## Cu diffusion along the coincidence interface of Ru(0001) with O-terminated α-quartz SiO2(0001), commensurate 13:4 interface supercell, rotated 13.9°, SiO₂ strained -0.9%/-0.9%
DFT-r2SCAN results
remark: this method missed its lab check; an idealized interface
energy of the substitutional Cu above the most stable state of Cu there: 0.00 eV
energy of the pair of substitutional Cu and a vacancy on Ru sites above the most stable state of Cu there: 0.35 eV
energy of the Cu interstitial or interstitialcy above the most stable state of Cu there: 0.19 eV